DFT results

| formula | space group | case | method | remark | result | observed |
|---|---|---|---|---|---|---|
| PtPd<sub>2</sub>Ni<sub>5</sub>Ge<sub>8</sub> | Pm | Li<sub>Pd</sub> (next to 6 Ge, 2 Ni and 2 Pt), substitution level 1/4 | DFT (PBEsol) | - | substitution energy 0.6 eV | - |
| TaOI<sub>2</sub> | C2/m | sheet, 1-layer slab | r2SCAN+D3(BJ) | doubtful | reciprocal of the direction-averaged inverse hole effective mass 1.339 m0 | - |
| Cu5P2 | Ibam | (110) surface, 10.2 Å film | r2SCAN meta-GGA | - | surface energy 1.0 J/m² | - |
| Ba<sub>2</sub>MgBi<sub>2</sub>(110) surface | Cmc2<sub>1</sub> | t<sub>film</sub> = 4.8 Å | r2SCAN meta-GGA | - | ionization potential (IP) 3.2 eV | - |
| Pd2Au2Ag3 | C2/m | (001) surface, 12.5 Å film | MS-B86bl | doubtful: it includes the strain energy of another functional's geometry | surface energy 1.1 J/m² | - |
| Al2InGaSe2S2 | Cm | - | rev-vdW-DF2 | - | reciprocal of the direction-averaged inverse hole effective mass 0.360 m0 | - |
| Hf4AuC2S | P-6m2 | neutral S vacancy, 32-atom cell, from the pure elements | r2SCAN meta-GGA | doubtful: it includes the strain energy of another functional's geometry | ΔE<sub>f</sub> 4.3 eV | - |
| Ti<sub>4</sub>VGa<sub>5</sub>(110) surface | P4/mmm | t<sub>film</sub> = 7.7 Å | r2SCAN meta-GGA | - | work function φ 4.1 eV | - |
| MgSeO<sub>4</sub> | I-4 | N<sub>O</sub>, substitution level 1/16 | r2SCAN meta-GGA | - | total magnetization of the cell 1 μB; largest atomic spin magnetic moment 0.636 μB | - |
| NiAs-type AlP | - | - | r2SCAN-L | - | theoretical bandgap 0.0 eV | AlP (zincblende, F-43m): band gap = 2.45 eV (298 K, indirect) |
| CoNi2 | I41/amd | - | r2SCAN meta-GGA | - | heat of formation 0.0 eV per atom | - |
| B11 TiAu(100) surface | - | t<sub>film</sub> = 8.3 Å | HSE06 hybrid DFT | - | work function φ 3.7 eV | - |